According to r2SCAN, InGa3N3As in Cm (+2% biaxial strain in the (010) plane) (remark: without LO-TO splitting) has a top optical phonon of 582 cm⁻¹.
According to HSE06+D3(BJ), Sb2Te in P4/nmm has a density of states within about 0.2 eV of the Fermi level of 0.392 states/eV per atom.
At the revTPSS level, Li2ThGeS4 in P2/m shows a hole mass (harmonic mean over directions) of 0.384 m_e.
At the r2SCAN level, ordered HgS0.6Te0.4 in Imm2 shows a lowest optical phonon at the zone centre (negative if imaginary) of 13.60 cm⁻¹.
According to HSE06, anatase-type SnO2 in I41/amd has a highest zone-centre vibration of the computed cell of 768.5 cm⁻¹.
At the rVV10 level, N in C2/c (at 2 GPa) shows a lowest optical phonon at the zone centre (negative if imaginary) of 84.78 cm⁻¹.
According to PET-MAD-S 1.6+D3(BJ) (machine-learned potential), NbSe2H in R3m has an energy of formation of -0.83 eV per atom.
At the r2SCAN level, ScIn2N3 in P3m1 (+1% biaxial strain in the (0001) plane) shows an energy relative to the unstrained cell of 2.439 meV/atom and a mean in-plane stress, positive in tension of 2.751 GPa.
According to evGW0@r²SCAN, SrH2SnO2BrCl in Cm has a calculated smallest direct gap of 4.854 eV.
At the TM level, HfGe in P6_3/mmc shows a density of states within about 0.2 eV of the Fermi level of 0.128 states/eV per atom.
According to rev-vdW-DF2, Ca2Pd2Zn in Immm (remark: doubtful: it includes the strain energy of another functional's geometry) has an energy of formation of -0.68 eV per atom.
At the PBEsol level, SrFeCoP2 in I-4m2 (remark: without LO-TO splitting) shows a top optical phonon of 418 cm⁻¹.
At the r2SCAN level, Ta2NbN3 in P-62c shows an energy of formation of -1.35 eV per atom.
At the PBEsol level, CsLiCdTe2 in I-4m2 shows a mean electron mass of 0.16 electron masses.
At the r2SCAN level, Mg2CdZnO4 in P4mm (-1.5% biaxial strain in the (001) plane) shows a lattice constant a of 3.059 Å, a lattice constant c of 9.038 Å, a density of 5.701 g/cm³, a mean distance to the nearest neighbour of 2.080 Å, a shortest distance from Mg to its first shell of neighbours of 2.009 Å and a longest distance from Mg to its first shell of neighbours of 2.166 Å.
At the PBEsol level, MnZnSi in I4/mmm shows an energy of formation of -0.13 eV per atom.
According to PBEsol, CsRbAgSb in Ama2 (-1.5% biaxial strain in the (001) plane) has a lowest optical phonon at the zone centre (negative if imaginary) of 36.59 cm⁻¹.
According to r²SCAN+D3(BJ), CaCdVO4 in Cm has a net moment of 0.14 μB per atom.
According to r²SCAN+D4+SOC, Zn4Al in Cmmm has a volume of 16.0 Å³ per atom.
At the PBEsol level, scandium(III) selenide in Immm (+1% [010] uniaxial strain) shows a calculated smallest direct gap of 1.153 eV. As measured, unstrained Sc2Se3 (Fddd) has a band gap of 2.13 eV.
At the r²SCAN+D3(BJ) level, AlOCl in Pmmn (remark: without LO-TO splitting) shows a top optical phonon of 828 cm⁻¹.
At the r2SCAN level, MgZrRuAg in P4mm (at the lattice parameters of MgZrRuRh) shows a calculated band gap of 0.00 eV.
According to PET-OMAD-S (machine-learned potential), ordered Hg0.5Zn0.5S in P3m1 has an energy of formation of -0.47 eV per atom.
At the mBEEF level, ordered Ga0.2Al0.8As0.8Sb0.2 in I-4m2 shows a calculated smallest direct gap of 1.423 eV.
At the rSCAN level, Ba3Ga2O6 in I4/mmm shows a hole mass (harmonic mean over directions) of 1.203 m_e.
At the LDA level, Ga2AlP3 in C2221 shows an energy of formation of -0.50 eV per atom.
According to PBEsol, K2CuCl in Cmcm has an elastic Debye temperature of 194.6 K.
According to HSE06, MgHfF6 in R-3 has a mean electron mass of 0.61 electron masses.
According to WC, ordered Ba0.5Ca0.5CuAg in P-3m1 has a density of states within about 0.2 eV of the Fermi level of 0.371 states/eV per atom.
According to LDA, Sc2InYN4 in R-3m has a calculated band gap of 0.59 eV.
At the PBEsol level, ordered PbSi0.25Ge0.75 in P3m1 (biaxially strained by -2.25% in the (10-10) plane) (remark: without LO-TO splitting) shows a top optical phonon of 336 cm⁻¹.
At the HSE06 level, tetrataenite (NiFe) (biaxially strained by +1% in the (110) plane) (remark: doubtful: it relaxed to a cell whose proportions differ from the given one's by over 8%; without LO-TO splitting) shows a top optical phonon of 251 cm⁻¹.